compound & symmetry & case & functional & remark & calculated VBM–CBM gap [eV] \\
\hline
Cs4Tl4Te4SeS & P-1 & -1.5% biaxial strain in the (001) plane & GAM & - & 0.0 \\
Lu2AsTe & P-6m2 & - & DFT-HSE06 & - & 0.0 \\
Na2MnSiSe4 & P-4 & ε_biax = +1% in the (100) plane, all other strains zero & PBEsol+DMFT & - & 2.4 \\
VNbTaO6 & P42nm & - & DFT-HSE06 & not the ground state & 0.9 \\
GaAl3SbAs3 & P3m1 & +2.4% equibiaxial strain in (0001) & SCAN0 & - & 1.3 \\
Mo3Pt12Al & P4/mmm & on the lattice of Cr3Pt12Al & DFT-PBEsol & - & 0.0 \\
Sr2HfPtO6 & C2/m & pressurized to 10 GPa & vdW-DF-cx & - & 1.8 \\
BiAs2GaSe2Te4 & Pm & - & B3LYP & doubtful & 0.6 \\
LaCuAuGe2 & I-4m2 & - & DFT-HSE06 & - & 0.0 \\
CuIr7 & Fm-3m & -3% biaxial strain in the (001) plane & HISS+SOC & - & 0.0 \\
Ba3SSe2 & Immm & +3% [001]/[100] shear strain & DFT-PBEsol & - & 1.8 \\
LuCuBi2 & P4/nmm & on the lattice of LuCuSb2 & AM05 & - & 0.0 \\